Compound; Space group; System; Theory; Work function φ [eV]
SrScSn(1 0 0) slab; P4/nmm, No. 129; 4.8-Å-thick slab; MS1; 2.67